Simulation summary

DFT (r2SCAN) run on amorphous InGaZnO4 (cooled at 270 K/ps), O atom (bonded to 1 In, 2 Ga and 1 Zn; to 1 In, 1 Ga and 1 Zn without the defect; 2.94 Å from the defect) at interstitial H (charge -1; as a hydroxyl; nearest metals Zn at 2.6 Å, In at 2.7 Å, In at 2.7 Å, In at 2.7 Å and In at 2.9 Å) (remark: such values missed their lab check; a learned potential made the glass; it may ionize in a larger cell; metals trap two of the electrons, and in HSE06 such forms are almost never as stable as charge +1) finished: ¹⁷O C_Q = -2.36 MHz, quadrupolar asymmetry parameter ηQ = 0.84